monoclinic RbZn(HSeO$_3$)$_2$Br in P2/c by r²SCAN → u$_{rms}$(Rb) along a at 298 K 0.135 angstrom, r.m.s. amplitude of vibration of rubidium parallel to the b axis at 298 K 0.140 angstrom, rms displacement of Rb along c at 298 K 0.163 angstrom, u$_{rms}$(Zn) along a at 298 K 0.120 angstrom, r.m.s. amplitude of vibration of zinc parallel to the b axis at 298 K 0.143 angstrom, rms displacement of Zn along c at 298 K 0.098 angstrom